[PBEsol] rocksalt indium(III) arsenide, -4.5% uniaxial strain along [110], other dimensions held (remark: doubtful): total energy per atom referenced to zero strain = 19.40 meV per atom